* tetragonal rutile tin dioxide, $\mathrm{Pd_{Sn}}$, charge +1, spin 1/2, about C2v symmetry, nucleus: Sn with 6 O at 2.06 to 2.09 Å, 4.87 Å from the atom with the most spin, mean of 4 alike: DFT-HSE06 (remark: the isotropic part lacks core polarization) isotropic ¹¹⁹Sn hyperfine coupling constant A$_{iso}$ 11.5 MHz, anisotropic ¹¹⁹Sn hyperfine coupling constant b (A∥ = a + 2b) -0.44 MHz